DFT results

1. gas-phase dissociation GeCl2(NEtMe)⁺ → GeCl(NEtMe)⁺ + Cl: ωB97M-V//ωB97X-D3(BJ) (remark: not checked against measurements; the ion is at best metastable) E_diss at 0 K 2.90 eV
2. gas-phase dissociation InCl2(OtBu)⁻ → InCl2 + OtBu⁻: ωB97M-V//ωB97X-D3(BJ) (remark: not checked against measurements) E_diss at 0 K 3.34 eV
3. the gas-phase dissociation RuHF2⁻ → RuHF⁻ + F: ωB97M-V//ωB97X-D3(BJ) (remark: not checked against measurements) E_diss at 0 K 4.86 eV
4. the gas-phase dissociation SnCl2(py)⁻ → SnCl(py)⁻ + Cl, py: pyridine: ωB97M-V//ωB97X-D3(BJ) (remark: not checked against measurements; a ground state's spin is unsure; spin-contaminated) E_diss at 0 K 4.30 eV
5. Br atom loss from gas-phase InBr2I⁻ to give InBrI⁻: ωB97M-V//ωB97X-D3(BJ) (remark: not checked against measurements) E_diss at 0 K 2.23 eV
6. loss of neutral SiH3 from GeH2(SiH3)⁻ to form GeH2⁻ in the gas phase: ωB97M-V//ωB97X-D3(BJ) (remark: not checked against measurements) E_diss at 0 K 3.01 eV
7. the gas-phase dissociation InMe2(CF3)⁻ → InMe2⁻ + CF3: ωB97M-V//ωB97X-D3(BJ) (remark: not checked against measurements) E_diss at 0 K 2.59 eV
8. gas-phase dissociation BH(NEtMe)⁺ → BH + NEtMe⁺ (rearranged): ωB97M-V//ωB97X-D3(BJ) (remark: not checked against measurements) E_diss at 0 K 3.65 eV
9. gas-phase dissociation SiF3(NHtBu)⁺ → SiF2(NHtBu)⁺ + F: ωB97M-V//ωB97X-D3(BJ) (remark: not checked against measurements) E_diss at 0 K 4.76 eV
10. the gas-phase dissociation HfH3(SH)⁻ → HfH2(SH) + H⁻: ωB97M-V//ωB97X-D3(BJ) (remark: not checked against measurements) E_diss at 0 K 3.37 eV
11. the gas-phase dissociation WH5⁻ → WH4⁻ + H: ωB97M-V//ωB97X-D3(BJ) (remark: not checked against measurements) E_diss at 0 K 2.81 eV
12. gas-phase dissociation HfBr(NMe2)3⁻ → Hf(NMe2)3 + Br⁻: ωB97M-V//ωB97X-D3(BJ) (remark: not checked against measurements; the ion is at best metastable; a dipole-bound anion wouldn't show in this basis) E_diss at 0 K 1.43 eV